{"formula": "NbBaP₂O₈", "sg": "P3̄m1", "case": "shear strain of +3.38% between the [0001] and [11̄00] directions", "xc": "rSCAN", "remark": "doubtful: a missing or small moment may come from starting with too little spin, or none", "density of states within about 0.4 eV of the Fermi energy [states/eV per atom]": 0.385}
{"formula": "Co₂RhFe", "sg": "P4/mmm", "xc": "WC", "magnetization M [Bohr magnetons per atom]": 1.6}
{"formula": "Hf₂Mg₂SbAs", "sg": "Cmcm", "case": "ε_biax = -1% in the (001) plane", "xc": "DFT-HSE06", "atomic volume [Å³/atom]": 21}
{"formula": "LaPt", "sg": "P63/mmc", "xc": "DFT-HSE06", "calculated bandgap energy [eV]": 0.0, "experiment": "LaPt (Cmcm): band gap 0 eV (a metal, no gap)"}